ThCr2Si2-type HoFe2Si2; r²SCAN (remark: doubtful: it relaxed to a cell whose proportions differ from the given one's by over 8%); DOS near E_F (about ±0.2 eV): 0.365 states/eV per atom; near-E_F spin polarization: -12.30 %; maximum site-projected spin moment: 3.988 Bohr magnetons
Ru5Ir in P-62m, hexagonal; PBEsol; DOS near E_F (about ±0.2 eV): 0.750 states/eV per atom; Voigt–Reuss–Hill shear modulus: 218.3 GPa; E_Hill: 543.8 GPa; C11: 648.0 GPa; C12: 202.3 GPa; C13: 196.9 GPa
Zr6PdIn in I4/mmm, tetragonal; HSE06; DOS near E_F (about ±0.2 eV): 0.691 states/eV per atom
Nb6Mo5Al(001) slab in Immm, orthorhombic, 6.8 Å thick film; r²SCAN; DOS near E_F (about ±0.2 eV): 1.056 states/eV per atom